At the r²SCAN+U+rVV10 shifted to the HSE06 gap level, trigonal Rb3NaCo2Cl8 [P-3m1] shows a refractive index at 589 nm (across c) of 1.63 and a refractive index at 589 nm (along c) of 1.67. According to r²SCAN+rVV10 shifted to the HSE06 gap, tetragonal CsPbBr3 [P4/mbm] has a refractive index at 589 nm (across c) of 2.16 and a refractive index at 589 nm (along c) of 2.27. According to r²SCAN+rVV10 shifted to the HSE06 gap, gibbsite Al(OH)3 has a refractive index at 589 nm (along b) of 1.56, a refractive index at 589 nm (at 15° from a) of 1.57 and a refractive index at 589 nm (at 55° from c) of 1.59. In experiments on it, the refractive index is 1.59 (gibbsite, at 589 nm). According to r²SCAN+U shifted to the HSE06 gap, monoclinic Tl2CoF4 [C2/m] has a refractive index at 589 nm (at 49° from a) of 1.90, a refractive index at 589 nm (along b) of 1.92 and a refractive index at 589 nm (at 30° from c) of 1.95. According to r²SCAN shifted to the HSE06 gap, monoclinic Na3YCr2S6 [C2/m] has a refractive index at 589 nm (perpendicular to the ab plane) of 2.42, a refractive index at 589 nm (along b) of 2.71 and a refractive index at 589 nm (along a) of 2.71. According to r²SCAN+rVV10 shifted to the HSE06 gap, trigonal KTlPuBr6 [P-31c] has a refractive index at 589 nm (across c) of 2.01 and a refractive index at 589 nm (along c) of 2.13. According to r²SCAN shifted to the HSE06 gap, tetragonal CdGeN2 [I-42d] has a refractive index at 589 nm (across c) of 2.56 and a refractive index at 589 nm (along c) of 2.64. According to r²SCAN+rVV10 shifted to the HSE06 gap, monoclinic Sn2S3 [P21/m] has a refractive index at 589 nm (at 20° from c) of 3.28, a refractive index at 589 nm (at 28° from a) of 3.65 and a refractive index at 589 nm (along b) of 4.33. According to r²SCAN+U shifted to the HSE06 gap, monoclinic Cs2VH4F10 [P21/c] has a refractive index at 589 nm (along c) of 1.44, a refractive index at 589 nm (along b) of 1.46 and a refractive index at 589 nm (perpendicular to the bc plane) of 1.50. According to r²SCAN+rVV10 shifted to the HSE06 gap, orthorhombic CeYTe3 [Cmcm] has a refractive index at 589 nm (along a) of 3.41, a refractive index at 589 nm (along b) of 3.46 and a refractive index at 589 nm (along c) of 3.43. According to r²SCAN+rVV10 shifted to the HSE06 gap, triclinic C26H22N6 [P-1] has a refractive index at 589 nm (at 34° from b) of 1.71, a refractive index at 589 nm (at 40° from a) of 2.08 and a refractive index at 589 nm (at 15° from c) of 2.26. According to r²SCAN+rVV10 shifted to the HSE06 gap, monoclinic CsCuTeBr6 [C2] has a refractive index at 589 nm (nearly perpendicular to the ab plane) of 2.27, a refractive index at 589 nm (at 8° from a) of 2.70 and a refractive index at 589 nm (along b) of 2.82. According to r²SCAN+U shifted to the HSE06 gap, orthorhombic Sr2BiFeO5 [Cmc21] has a refractive index at 589 nm (along a) of 2.19, a refractive index at 589 nm (along b) of 2.09 and a refractive index at 589 nm (along c) of 2.14. At the r²SCAN+U shifted to the HSE06 gap level, rhombohedral BiFeIn2O6 [R3] shows a refractive index at 589 nm (across c) of 2.45 and a refractive index at 589 nm (along c) of 2.40. At the r²SCAN+rVV10 shifted to the HSE06 gap level, (NH4)2CO3·H2O [Pnma] shows a refractive index at 589 nm (along a) of 1.51, a refractive index at 589 nm (along b) of 1.42 and a refractive index at 589 nm (along c) of 1.51. At the r²SCAN+rVV10 shifted to the HSE06 gap level, monoclinic Sn2SiS4 [Cm] shows a refractive index at 589 nm (perpendicular to the ab plane) of 3.09, a refractive index at 589 nm (along a) of 3.32 and a refractive index at 589 nm (along b) of 3.51. According to r²SCAN+U+rVV10 shifted to the HSE06 gap, trigonal SrMnSnBr6 [P-31c] has a refractive index at 589 nm (across c) of 2.16 and a refractive index at 589 nm (along c) of 2.12. According to r²SCAN+U shifted to the HSE06 gap, triclinic MnTiV2O6 [P1] has a refractive index at 589 nm (at 52° from c) of 2.44, a refractive index at 589 nm (at 10° from a) of 2.54 and a refractive index at 589 nm (at 44° from c) of 2.73. At the r²SCAN shifted to the HSE06 gap level, RbPdF5 [Imma] shows a refractive index at 589 nm (along a) of 1.84, a refractive index at 589 nm (along b) of 1.74 and a refractive index at 589 nm (along c) of 1.75. At the r²SCAN+U+rVV10 shifted to the HSE06 gap level, monoclinic Ba2VCl6 [P21/c] shows a refractive index at 589 nm (at 25° from a) of 1.79, a refractive index at 589 nm (along b) of 1.82 and a refractive index at 589 nm (at 58° from c) of 1.82. At the r²SCAN shifted to the HSE06 gap+SOC level, monoclinic LiHAt [C2/m] shows a refractive index at 589 nm (at 23° from c) of 1.89, a refractive index at 589 nm (along b) of 1.92 and a refractive index at 589 nm (at 23° from a) of 1.95. At the r²SCAN+rVV10 shifted to the HSE06 gap level, monoclinic Na2Pb3S4 [C2/m] shows a refractive index at 589 nm (at 57° from c) of 2.91, a refractive index at 589 nm (along b) of 3.25 and a refractive index at 589 nm (at 18° from a) of 3.26. According to r²SCAN shifted to the HSE06 gap, monoclinic SrBr2·2H2O [C2/c] has a refractive index at 589 nm (nearly perpendicular to the ab plane) of 1.72, a refractive index at 589 nm (at 6° from a) of 1.78 and a refractive index at 589 nm (along b) of 1.78. According to r²SCAN+rVV10 shifted to the HSE06 gap, orthorhombic RbLiPu2Se4 [Cmcm] has a refractive index at 589 nm (along a) of 2.56, a refractive index at 589 nm (along b) of 2.41 and a refractive index at 589 nm (along c) of 2.56. According to r²SCAN shifted to the HSE06 gap, monoclinic CoP2 [P21/c] has a refractive index at 589 nm (along b) of 4.99, a refractive index at 589 nm (at 28° from a) of 5.00 and a refractive index at 589 nm (at 52° from c) of 5.49. According to r²SCAN+U shifted to the HSE06 gap, monoclinic Sr3CoRuO6 [C2/c] has a refractive index at 589 nm (at 48° from b) of 2.13, a refractive index at 589 nm (at 43° from b) of 2.20 and a refractive index at 589 nm (at 34° from a) of 2.38. According to r²SCAN shifted to the HSE06 gap, orthorhombic Ba2BiScO5 [Cmc21] has a refractive index at 589 nm (along a) of 2.27, a refractive index at 589 nm (along b) of 2.18 and a refractive index at 589 nm (along c) of 2.19. At the r²SCAN+rVV10 shifted to the HSE06 gap level, triclinic MnC6H2O4N2·2H2O [P-1] shows a refractive index at 589 nm (at 47° from a) of 1.58, a refractive index at 589 nm (at 25° from c) of 1.87 and a refractive index at 589 nm (at 41° from b) of 1.93. According to r²SCAN+rVV10 shifted to the HSE06 gap, hexagonal Te [P63mc] has a refractive index at 589 nm (across c) of 3.89 and a refractive index at 589 nm (along c) of 4.87. Measurements on Te (P3121) find a refractive index of 4.929 (single crystal, at 4000 nm, in the basal plane, 298 K) and a refractive index of 6.37 (at 4300 nm, along c). At the r²SCAN+rVV10 shifted to the HSE06 gap level, monoclinic C14H16MnN2O6 [P21/c] shows a refractive index at 589 nm (along b) of 1.61, a refractive index at 589 nm (at 15° from a) of 1.72 and a refractive index at 589 nm (at 50° from c) of 1.80. At the r²SCAN shifted to the HSE06 gap level, monoclinic KHS3 [P21] shows a refractive index at 589 nm (nearly perpendicular to the ab plane) of 1.92, a refractive index at 589 nm (along b) of 2.09 and a refractive index at 589 nm (at 10° from a) of 2.25. According to r²SCAN+rVV10 shifted to the HSE06 gap, monoclinic C8H3Cl2FN2 [P21/c] has a refractive index at 589 nm (at 22° from a) of 1.64, a refractive index at 589 nm (at 31° from c) of 2.07 and a refractive index at 589 nm (along b) of 2.19.